DFT results

MoSi2 (I4/mmm), (111) surface, C11b structure, 16.3 Å slab, relaxed in the 1×1 cell, cut between atomic planes 0.37 Å apart, with Si outermost on both sides, for the outermost Si atom by DFT-r2SCAN -> outward displacement from the ideal bulk position 0.09 Å, magnitude of the lateral shift from the unrelaxed bulk position 0.30 Å, partial charge from Bader analysis -0.14 e, closest Si–Si separation 2.374 Å
CoSi2, A-type step on the (111) surface, fluorite structure, unreconstructed, terrace ending in a whole Si-Co-Si layer, one layer high, from the vicinal (335) surface with terraces 11.9 Å wide, second lowest-energy edge termination in PBEsol at midway chemical potentials, whose least coordinated atom is Si with 5 neighbours, stoichiometric, for the Co atom with 5 neighbours within 2.76 Å by DFT-PBEsol -> displacement Δz from the ideal bulk site along the outward normal of the vicinal surface -0.05 Å, mean signed deviation of bond lengths from their bulk values -1.5 %, εd − EF (occupied states only) -1.76 eV
hexagonal Ru (P6_3/mmc), kink in the densely packed steps, which alternate between type A and type B, on the (0001) facet, averaged over ruthenium atoms having 10 neighbors within a 3.15 Å radius and over type A and type B step edges, from high-index (-1 4 -3 25) without reconstruction, 9.4 Å between kinks, terraces of width 8.3 Å by DFT-PBEsol -> displacement Δz from the ideal bulk site along the outward normal of the vicinal surface 0.01 Å, mean signed deviation of bond lengths from their bulk values -0.3 %, εd − EF (occupied states only) -2.89 eV
cubic Cu (Fm-3m), B step edge (close-packed, triangular microfacet) on the (111) face, 11-fold coordinated Cu atom (neighbors within 3.03 Å) on the stepped (775) surface with 13.8 Å wide terraces and unreconstructed single-layer steps by DFT-PBEsol -> displacement Δz from the ideal bulk site along the outward normal of the vicinal surface 0.03 Å, mean signed deviation of bond lengths from their bulk values 0.0 %, εd − EF (occupied states only) -2.81 eV
cubic RuAl (Pm-3m), [001] step on the (110) surface, stepped (320) surface, 10.5 Å terraces separated by unreconstructed monolayer-high steps, edge termination favored by PBEsol at the middle of the chemical potential range, least coordinated site Al with 8 neighbors, 0.5 Al atoms per period above the bulk-plus-terrace count, evaluated for the Al atom having 11 neighbors in a 3.09 Å radius by DFT-PBEsol -> displacement Δz from the ideal bulk site along the outward normal of the vicinal surface -0.01 Å, mean signed deviation of bond lengths from their bulk values 0.0 %
WSi2, [1-10] step on the (110) surface, C11b structure, unreconstructed, one layer high, from the vicinal (3 3 -2) surface with terraces 11.7 Å wide, second lowest-energy edge termination in PBEsol at midway chemical potentials, whose least coordinated atom is Si with 5 neighbours, stoichiometric, mean over the Si atoms with 8 neighbours within 3.13 Å by DFT-PBEsol -> displacement Δz from the ideal bulk site along the outward normal of the vicinal surface 0.01 Å, mean signed deviation of bond lengths from their bulk values -0.1 %
Ir (Fm-3m), step along [010] on the (100) surface, unreconstructed, one layer high, from the vicinal (401) surface with terraces 7.7 Å wide, for the Ir atom with 11 neighbours within 3.25 Å by DFT-PBEsol -> displacement Δz from the ideal bulk site along the outward normal of the vicinal surface 0.04 Å, mean signed deviation of bond lengths from their bulk values -0.8 %, εd − EF (occupied states only) -3.74 eV
Al3Sc, A-type step on the (111) surface, L12 structure, unreconstructed, one layer high, from the vicinal (223) surface with terraces 11.6 Å wide, second lowest-energy edge termination in PBEsol at midway chemical potentials, whose least coordinated atom is Al with 7 neighbours, with 0.33 fewer Sc atoms per period than the crystal and its terraces would have, mean over the Al atoms with 7 neighbours within 3.46 Å by DFT-PBEsol -> displacement Δz from the ideal bulk site along the outward normal of the vicinal surface -0.11 Å, mean signed deviation of bond lengths from their bulk values -1.7 %
(110) cubic PtAl2 surface (Fm-3m), fluorite structure, 16.7 Å thick slab, relaxed (1×1) surface cell, cleaved between atomic planes 2.09 Å apart, Pt/Al-terminated on both sides, Al atom 2.03 Å below the topmost atom by DFT-r2SCAN -> outward displacement from the ideal bulk position -0.01 Å, magnitude of the lateral shift from the unrelaxed bulk position 0.02 Å, partial charge from Bader analysis 1.97 e, shortest aluminum-platinum distance 2.498 Å
cubic Mo (Im-3m), [001] step on the (110) surface, 10-fold coordinated Mo atom (neighbors within 3.25 Å) on the stepped (210) surface with 6.6 Å wide terraces and unreconstructed single-layer steps by DFT-PBEsol -> displacement Δz from the ideal bulk site along the outward normal of the vicinal surface -0.05 Å, mean signed deviation of bond lengths from their bulk values -1.8 %, εd − EF (occupied states only) -2.50 eV
cubic NiAl (Pm-3m), step along [011] on the Al-terminated (100) surface, unreconstructed, one layer high, from the vicinal (5 -1 1) surface with terraces 10.1 Å wide, lowest-energy edge termination in PBEsol at midway chemical potentials, whose least coordinated atom is Al with 7 neighbours, with 1 fewer Al atom per period than the crystal and its terraces would have, mean over the Ni atoms with 13 neighbours within 2.98 Å by DFT-PBEsol -> displacement Δz from the ideal bulk site along the outward normal of the vicinal surface 0.02 Å, mean signed deviation of bond lengths from their bulk values 0.0 %, εd − EF (occupied states only) -2.38 eV
cubic TiN (Fm-3m), close-packed step with a square microfacet (A-step) on the N termination of the (111) surface, single-height unreconstructed steps separated by 4.3 Å terraces on (113), edge termination ranked second in stability by PBEsol at the centre of the chemical potential window, lowest coordination number 3 on Ti, 1.3 N atoms missing per period with respect to bulk and terraces, evaluated at the Ti site having 5 neighbours out to 2.53 Å by DFT-PBEsol -> displacement Δz from the ideal bulk site along the outward normal of the vicinal surface -0.03 Å, mean signed deviation of bond lengths from their bulk values -0.3 %, εd − EF (occupied states only) -3.12 eV
(10-10) hexagonal Be surface (P6_3/mmc), surface relaxed with 1×1 periodicity, 15.7 Å slab terminated at a 1.31 Å interplanar gap, Be lying 1.89 Å inward of the highest surface atom by DFT-r2SCAN -> outward displacement from the ideal bulk position -0.07 Å, magnitude of the lateral shift from the unrelaxed bulk position 0.00 Å, closest Be–Be separation 2.184 Å